First-principles data

Formula; Space group; System; Functional; Remark; Result
ScGe2SbSe5; -; atomically thin sheet, -3% biaxial strain in its plane; HSE06; -; calculated band-gap energy 0.63 eV
CsSnI2Br perovskite; P4/mmm; -2% uniaxial strain along [100]; PBEsol; doubtful; strain energy 2.507 meV per atom